{"compound": "O vacancy near the a-Al2O3/c-In2O3(001) (bixbyite) interface", "system": "d = 0.0 Å from interface 2 into a-Al2O3, first shell 2 Al / 2 In", "method": "HSE", "remark": "one site in one model; one charge is only metastable; a nearby site is lower; a lower state of another sort isn't counted; includes a wider rearrangement of the stack; not converged with the cell's size; a lower structure may be missing; this method missed its lab check; includes rebonding", "vertical level above valence band of bixbyite In2O3 (charge +1 to +2) [eV]": 1.74, "Franck-Condon relaxation energy in charge state +2 after the vertical transition from +1 [eV]": 1.34, "mass-weighted atomic displacement on charge capture or emission, ΔQ (+2/+1) [amu^½ Å]": 11.3}